Computed values

With WC, we obtain for ZrCoZn [No. 189] an average DOS within approximately ±0.4 eV of the Fermi level of 0.853 states/eV per atom.